Calculated properties

We ran r2SCAN on Sc8P3S4 [C2/m, #12] and found that its partial DOS of Sc 3d states at E_F per eV and Sc atom is 0.66, its partial DOS of P 3p states at E_F per eV and P atom is 0.076 and its partial DOS of S 3p states at E_F per eV and S atom is 0.050.
We ran r2SCAN+U on CrO2 [Pnma] and found that its partial DOS of Cr 3d states at E_F per eV and Cr atom is 0.20 and its partial DOS of O 2p states at E_F per eV and O atom is 0.10.
We ran r2SCAN on Mo13Nb3 [Pm-3m, #221] and found that its partial DOS of Nb 4d states at E_F per eV and Nb atom is 0.31 and its partial DOS of Mo 4d states at E_F per eV and Mo atom is 0.47.
We ran r2SCAN on Sr3Au8 [Immm] and found that its partial DOS of Sr 4d states at E_F per eV and Sr atom is 0.33 and its partial DOS of Au 5d states at E_F per eV and Au atom is 0.060.
When Sn2Ga3IrY3 [P-62m, #189] is calculated with r2SCAN, the partial DOS of Y 4d states at E_F per eV and Y atom is 0.40, the partial DOS of Ir 5d states at E_F per eV and Ir atom is 0.15, the partial DOS of Ga 4s states at E_F per eV and Ga atom is 0.015, the partial DOS of Ga 4p states at E_F per eV and Ga atom is 0.11, the partial DOS of Sn 5s states at E_F per eV and Sn atom is 0.009 and the partial DOS of Sn 5p states at E_F per eV and Sn atom is 0.086.
We ran r2SCAN on La8Mg2Zn [C2/m] and found that its partial DOS of La 5d states at E_F per eV and La atom is 1.04, its partial DOS of La 4f states at E_F per eV and La atom is 0.11 and its partial DOS of Zn 3d states at E_F per eV and Zn atom is 0.011.
We ran r2SCAN+rVV10 on SnInAg2Te4 [I-42m, #121] and found that its partial DOS of Ag 4d states at E_F per eV and Ag atom is 0.065, its partial DOS of In 5s states at E_F per eV and In atom is 0.034, its partial DOS of In 5p states at E_F per eV and In atom is 0.12, its partial DOS of Sn 5s states at E_F per eV and Sn atom is 0.55, its partial DOS of Sn 5p states at E_F per eV and Sn atom is 0.074 and its partial DOS of Te 5s states at E_F per eV and Te atom is 0.022.
We ran r2SCAN on Ir2Ca2Sb [C2/c, #15] and found that its partial DOS of Ca 3d states at E_F per eV and Ca atom is 0.14, its partial DOS of Ir 5d states at E_F per eV and Ir atom is 0.58, its partial DOS of Sb 5s states at E_F per eV and Sb atom is 0.035 and its partial DOS of Sb 5p states at E_F per eV and Sb atom is 0.28.